Calculated properties

r²SCAN+rVV10 gives a substitutional Ni impurity at the Ag site in AgNCO (P21/m) (1 in 8) (remark: doubtful: it includes the strain energy of another functional's geometry) a substitution energy of 0.33 eV.

r²SCAN+SOC gives a substitutional Sn impurity at the P site (next to 3 Al and 1 Ga) in AlGa2PSb2 (P1) (1 in 6) (remark: doubtful: it includes the strain energy of another functional's geometry) a substitution energy of 1.57 eV.

MACE-MPA-0 (machine-learned potential) gives a substitutional Au impurity at the Ru site (next to 6 Ru and 8 Zr) in InRu3Zr2 (P4/mmm) (1 in 12) a substitution energy of 0.59 eV.

DFT (LDA) predicts that Sb substituting for Hf (4-fold site) in HfZrS3Te (P2/m) (1 in 4) (remark: doubtful: it includes the strain energy of another functional's geometry) has a substitution energy of 3.88 eV.

DFT-PBEsol gives a substitutional Te impurity at the S site in chalcopyrite AlCuS2 (1 in 16) a substitution energy of 1.57 eV.

DFT-PBEsol predicts that Al substituting for In (site 1 of 2) in MnPt12In3 (P4/mmm) (1 in 6) has a substitution energy of -1.23 eV.

OFR2 gives a substitutional Co impurity at the Mg site in AlB2-type MgB2 (P6/mmm) (1 in 8) a substitution energy of 0.55 eV.

hybrid DFT (HSE06) gives Sn substituting for In (site 2 of 2) in Y3Sc2In2N7 (Imm2) (1 in 4) (remark: doubtful: it includes the strain energy of another functional's geometry) a substitution energy of 0.71 eV.

DFT-PBEsol gives a substitutional Pd impurity at the Au site in Ag2Au (Immm) (1 in 9) a substitution energy of -0.17 eV.

DFT-PBEsol gives Ti substituting for Hf (site 2 of 2) in Hf3Ta2NbC6 (P-3m1) (1 in 9) a substitution energy of 0.30 eV.

optPBE-vdW predicts that I substituting for Te (site 1 of 3) in Ba2AlTe4 (P21/m) (1 in 16) (remark: doubtful: it includes the strain energy of another functional's geometry) has a substitution energy of -0.61 eV.

DFT-PBEsol predicts that a substitutional Au impurity at the Ni site (11-fold site) in Ni5Si2 (P2/m) (1 in 20) has a substitution energy of 1.11 eV.